DFT results

Formula, Space group, Case, Functional, Result, observed
Sn3Ba2O8, "P6_3mc, hexagonal", -, HSE06, "κ_lat (a axis, 300 K, HSE06 BTE) 3.96 W m⁻¹ K⁻¹; b-axis lattice thermal conductivity at room temperature (HSE06, phonon BTE) 3.96 W m⁻¹ K⁻¹; lattice thermal conductivity along the c axis at room temperature (BTE, HSE06) 2.93 W m⁻¹ K⁻¹; phonon MFP at 50% of cumulative κL at room temperature from the HSE06 Boltzmann transport equation 31.6 nm; average isotopically pure lattice thermal conductivity at room temperature (BTE, HSE06) 3.65 W m⁻¹ K⁻¹; relative weight of the four-phonon channel in the scattering of phonons that carry heat, from HSE06-based Boltzmann transport at room temperature 3.0 %", -
AlCd8Au6, "R-3, rhombohedral", -, r2SCAN, ρ 11.30 g/cc; E_compound − E_competing phases -1 meV atom⁻¹; E_coh per atom 2.42 eV per atom; Fermi-level density of states 0.32 per eV per atom, -
Ca2Ga2GeO7, P21, -, r2SCAN, calculated smallest direct gap 4.01 eV, -
Au3HgI3, "C2/m, monoclinic", -, r2SCAN+rVV10, volume 31.5 Å³ per atom, -
Lu2C3N6, "R32, rhombohedral", -, r2SCAN+rVV10, calculated energy band gap 3.98 eV, -
MgHgTe2, I-42d, -, r2SCANh, static relative permittivity 12.6, -
Th3P4-type La3S4, -, -, PBEsol with the coupling to phonons, Sommerfeld constant γ 38.50 mJ/(mol K²), -
BSe, "R-3m, rhombohedral", -, HSE06, calculated smallest direct gap 3.95 eV, -
Ta9Ti7Ba6O42, "P3, trigonal", "wavelength: 633, thickness: 10", r2SCAN, variation of reflectance R with polarisation at 633 nm 1 points; spectrally averaged (400–700 nm) volume-normalised absorption of a small nanosphere in water 0.3 μm² per μm³; spectrally averaged (700–1350 nm) volume-normalised absorption of a small nanosphere in water 0.44 μm² per μm³; avg. imaginary dielectric constant from band-to-band transitions (800–2500 nm) 0.3, -
AlFe6B2, "Immm, orthorhombic", -, r2SCAN, width of the spectral range with hyperbolic behavior 0.00 eV; C*ab 2; CIE L* 79; a* 0.00; CIELAB b* 2; smallest principal value of ħω_p 2.82 eV, -
AlSr2LiGe2, "Ibam, orthorhombic", -, Boltzmann equation in r2SCAN+rVV10, "relative coherence contribution to the lattice thermal conductivity at room temperature (BTE, r2SCAN) 3.00 %; mean fractional phonon linewidth at room temperature from r²SCAN Boltzmann transport calculations 1.10 %", -
In2AgY, "P4/mmm, tetragonal", -, r2SCAN, formation energy -0.42 eV per atom, -
monoclinic ScOF, -, -, HSE06, calculated smallest direct gap 6.59 eV; ρ 3.86 g/cc; E_compound − E_competing phases -11 meV atom⁻¹, -
BaIrIn6, Immm, -, r2SCAN, volume 27.1 Å³ per atom, -
Cu2CdSnSeS3, Cm, "temperature: 300, mass of: Cu, mass: 6.9", "Boltzmann equation in r2SCAN+rVV10, with Cu's mass set to 6.9", "share of κ_lat due to interband phonon tunnelling at room temperature (r2SCAN, Boltzmann equation, mass substitution on one element) 1.00 %; four-phonon contribution to the total scattering rate of heat-carrying phonons at room temperature with one element's mass modified (BTE, r2SCAN) 17.0 %; phonon mean free path at 50% cumulative lattice thermal conductivity at room temperature (BTE, r2SCAN, one element's mass changed) 116.3 nm; r2SCAN phonon thermal conductivity in the a direction at room temperature from Boltzmann transport theory with one element's mass artificially altered 7.93 W m⁻¹ K⁻¹; b-axis lattice thermal conductivity at room temperature (BTE, r2SCAN) with the atomic mass of one element changed 6.20 W m⁻¹ K⁻¹; c-axis lattice thermal conductivity at room temperature from the Boltzmann transport equation in r2SCAN with the atomic mass of one element altered 6.00 W m⁻¹ K⁻¹", -
Zr4Ga2S, C2/m, -, "r2SCAN, from the optical spectrum", Drude plasma energy ħω_p 3.42 eV, -
Mo9NiSi6, Cm, -, "r2SCAN+rVV10, from the optical spectrum", Drude plasma energy ħω_p 2.12 eV, -
C5N4, "I-43m, cubic", (211) facet, r2SCAN, E_surf 0.09 J/m^2, -
V6Cu7O19, "P-1, triclinic", -, r2SCAN+U, shear modulus 34 GPa; elastic modulus (E) 95 GPa, -
Ti4Mg3CaO12, "Im-3, cubic", -, "Meep, on r2SCAN+U with the gap of HSE06", wire grid polarizer contrast ratio at 365 nm 0.3 dB; 365 nm transmittance as a wire-grid polarizer 96 %, -
SrPtSn, Pnma, -, r2SCAN, ρ 9.11 g/cc; E_compound − E_competing phases -36 meV atom⁻¹; E_coh per atom 4.51 eV per atom; Fermi-level density of states 0.39 per eV per atom, -
GaV3N, "Cmcm, orthorhombic", -, PBEsol, net spin moment 0.00 μ_B/atom, -
FeCoAl, P3m1, -, r2SCAN, formation energy -0.29 eV per atom, -
SnGaAgSe4, "I-4, tetragonal", -, an optimally tuned hybrid with spin-orbit coupling, calculated energy band gap 1.99 eV, SnGaAgSe4 (tetragonal): band gap 1.7 eV